Calculated properties

cubic ZrO$_2$(110)/orthorhombic MgTi$_2$O$_5$(001) junction | r²SCAN+rVV10 | work of separation per unit area 2.35 J/m^2 | minimum distance across the interface d$_{min}$ 2.00 Å | interface dipole Δ 0.42 eV
antifluorite Na$_2$Te(111) grown on cubic Mg$_2$Ge(111) | r²SCAN+rVV10 with HSE06 band edges | valence band lineup (Na$_2$Te measured from Mg$_2$Ge) -2.17 eV | conduction band lineup (Na$_2$Te measured from Mg$_2$Ge) 0.13 eV
orthorhombic HfTe$_5$(021)/cubic CdTe(110) junction | r²SCAN+rVV10 (remark: this method failed a lab check: work of separation) | work of separation per unit area 0.16 J/m^2
GaN covered by a-Ti$_{0.6}$La$_{0.4}$O$_{1.8}$ | dielectric-dependent PBE0 (remark: a learned potential made the glass) | calculated energy gap of the insulator 5.032 eV